Simulation summary

HfNbCSi in No. 160 | SevenNet-l3i5 (machine-learned potential) | elastic constant C44 95.28 GPa | Poisson's ratio (Hill average) 0.294 | longitudinal speed of sound in a polycrystal 5.664 km/s | transverse speed of sound in a polycrystal 3.058 km/s | elastic Debye temperature 413.2 K
ZrSiC₂ in No. 160 | PET-OMat-S (machine-learned potential) | elastic constant C44 23.31 GPa | Poisson's ratio (Hill average) 0.341 | longitudinal speed of sound in a polycrystal 7.172 km/s | transverse speed of sound in a polycrystal 3.526 km/s | elastic Debye temperature 494.4 K
Li₂ZnSnS₄ in No. 82 | SevenNet-0 (machine-learned potential) | elastic constant C44 24.51 GPa | Poisson's ratio (Hill average) 0.297 | longitudinal speed of sound in a polycrystal 4.347 km/s | transverse speed of sound in a polycrystal 2.334 km/s | elastic Debye temperature 277.5 K
AuIn2 in Fm-3m | DFT (LDA) | elastic constant C44 25.94 GPa | Poisson's ratio (Hill average) 0.377 | longitudinal speed of sound in a polycrystal 3.349 km/s | transverse speed of sound in a polycrystal 1.486 km/s | elastic Debye temperature 176.8 K [experimental value: Debye temperature 187 K (CaF2 type, calorimetric, extrapolated to 0 K)]
fcc Li | DFT-PBEsol | elastic constant C44 11.30 GPa | Poisson's ratio (Hill average) 0.321 [experimental value: Li (bcc, Im-3m): Poisson's ratio 0.359]
anti-Ruddlesden–Popper Ca₄Bi₂O | PET-OMAD-S (machine-learned potential) | elastic constant C44 24.44 GPa | Poisson's ratio (Hill average) 0.233 | longitudinal speed of sound in a polycrystal 3.985 km/s | transverse speed of sound in a polycrystal 2.352 km/s | elastic Debye temperature 262.9 K
Cu6SbSn in P4/mmm | SevenNet-l3i5 (machine-learned potential) | elastic constant C44 13.67 GPa | Poisson's ratio (Hill average) 0.422 | longitudinal speed of sound in a polycrystal 4.008 km/s | transverse speed of sound in a polycrystal 1.468 km/s | elastic Debye temperature 203.0 K
Pd in Fm-3m | optB88-vdW | elastic constant C44 66.78 GPa | Poisson's ratio (Hill average) 0.389 | longitudinal speed of sound in a polycrystal 4.383 km/s | transverse speed of sound in a polycrystal 1.867 km/s | elastic Debye temperature 253.1 K [experimental value: C44 71.73 GPa (fcc, single crystal, 300 K, adiabatic), Poisson's ratio 0.39 (fcc), longitudinal speed of sound 4.599 km/s (298 K, quasi-isotropic), transverse speed of sound 1900 m/s (fcc), Debye temperature 273 K (bulk value)]
Ag₃NbSe₄ in No. 215 | DFT-PBE | elastic constant C44 7.65 GPa
ZrZn₃ in No. 221 | DFT-PBE | elastic constant C44 70.03 GPa | Poisson's ratio (Hill average) 0.294 | longitudinal speed of sound in a polycrystal 4.708 km/s | transverse speed of sound in a polycrystal 2.544 km/s | elastic Debye temperature 329.5 K
Mn2CoCuSb2 in R3m | PET-OMat-S (machine-learned potential) | elastic constant C44 46.88 GPa
InGaAlP₃ in No. 156 | GFN1-xTB (tight binding) | elastic constant C44 28.70 GPa | Poisson's ratio (Hill average) 0.299 | Vickers hardness (empirical estimate) 4.991 GPa | longitudinal speed of sound in a polycrystal 5.622 km/s | transverse speed of sound in a polycrystal 3.011 km/s | elastic Debye temperature 351.5 K
Cs₂Na₂PBr in No. 99 | PET-MAD-S 1.6 (machine-learned potential) | elastic constant C44 6.60 GPa | Poisson's ratio (Hill average) 0.251 | longitudinal speed of sound in a polycrystal 2.845 km/s | transverse speed of sound in a polycrystal 1.641 km/s | elastic Debye temperature 165.6 K
SnSi₇C₈ in No. 156 | SevenNet-0 (machine-learned potential) | elastic constant C44 99.25 GPa | Poisson's ratio (Hill average) 0.261 | Vickers hardness (empirical estimate) 16.50 GPa | longitudinal speed of sound in a polycrystal 9.419 km/s | transverse speed of sound in a polycrystal 5.354 km/s | elastic Debye temperature 792.0 K
GeSi₄C₄Sn in No. 156 | PET-OMat-S (machine-learned potential) | elastic constant C44 75.15 GPa
BiSbSe₃ in No. 160 | PBE+D3 | elastic constant C44 22.81 GPa